PET-OMAD-S (machine-learned potential) predicts that the (100) surface of HfZrAu4 (space group C2/m) (13.1 Å film) has a surface energy of 1.63 J/m2. MACE-MPA-0 (machine-learned potential) gives Al$_2$NP(11$\bar{2}$0) surface (space group R3m) (3.5 Å slab) a surface energy of 0.64 J/m2. MACE-MPA-0 (machine-learned potential) predicts that the (010) surface of Ca$_2$SnO$_4$ (calcium orthostannate) (space group Pbam) (14.5 Å slab) has a surface energy of 1.30 J/m2. PET-OMAD-S+D3(BJ) (machine-learned potential) gives the (100) surface of Li$_3$PSe$_4$ (lithium tetraselenophosphate) (space group I$\bar{4}$2m) (14.9 Å slab) a surface energy of 0.62 J/m2.